Calculated properties

HgMnF6 (space group R-3)
functional: r²SCAN+U
electron density of states mass: 2.8 m_e
effective density of conduction states at 300 K: 1.1e+20 per cm³
distance to the next conduction band of its spin: 0.62 eV
distance to the conduction bottom of the other spin: 0.57 eV
hole mass: 6.0 m_e
hole density of states mass: 9.1 m_e

silver metavanadate (space group P2<sub>1</sub>/m)
functional: r²SCAN
electron density of states mass: 5.0 m_e
effective density of conduction states at 300 K: 2.8e+20 per cm³
distance to the next conduction band: 0.00 eV
hole mass: 2.4 m_e
hole density of states mass: 5.6 m_e
effective density of valence states at 300 K: 3.3e+20 per cm³

Rb<sub>3</sub>PrTm<sub>2</sub>Te<sub>6</sub> (space group C2/m)
functional: r²SCAN+rVV10
electron density of states mass: 1.4 m_e
effective density of conduction states at 300 K: 4e+19 per cm³
distance to the next conduction band: 0.18 eV
hole mass: 0.54 m_e
hole density of states mass: 1.0 m_e
effective density of valence states at 300 K: 2.5e+19 per cm³

Li5CrI8 (space group Cmmm)
functional: r²SCAN+U+rVV10
electron density of states mass: 2.5 m_e
effective density of conduction states at 300 K: 9.6e+19 per cm³
distance to the next conduction band of its spin: 0.10 eV
distance to the conduction bottom of the other spin: 1.90 eV
hole mass: 1.6 m_e
hole density of states mass: 3.3 m_e

Rb<sub>2</sub>KAsBr<sub>6</sub> (space group Fm-3m)
functional: r²SCAN+rVV10
electron density of states mass: 1.4 m_e
effective density of conduction states at 300 K: 4e+19 per cm³
distance to the next conduction band: 0.54 eV
hole mass: 2.9 m_e
hole density of states mass: 8.4 m_e
effective density of valence states at 300 K: 6.1e+20 per cm³

Tl<sub>2</sub>Ba<sub>2</sub>S<sub>3</sub> (space group C2/m)
functional: r²SCAN+rVV10
electron density of states mass: 0.78 m_e
effective density of conduction states at 300 K: 1.7e+19 per cm³
distance to the next conduction band: 0.64 eV
hole mass: 0.58 m_e
hole density of states mass: 0.67 m_e
effective density of valence states at 300 K: 1.4e+19 per cm³

KSr<sub>2</sub>AtO<sub>6</sub> (space group R-3)
functional: r²SCAN
electron density of states mass: 0.81 m_e
effective density of conduction states at 300 K: 1.8e+19 per cm³
distance to the next conduction band: 3.69 eV
hole mass: 3.7 m_e
hole density of states mass: 7.2 m_e
effective density of valence states at 300 K: 4.8e+20 per cm³

Ac<sub>2</sub>Pa<sub>2</sub>O<sub>7</sub> (space group Fd-3m)
functional: r²SCAN
electron density of states mass: 36 m_e
effective density of conduction states at 300 K: 5.5e+21 per cm³
distance to the next conduction band: 0.00 eV
hole mass: 2.8 m_e
hole density of states mass: 2.5 m_e
effective density of valence states at 300 K: 1e+20 per cm³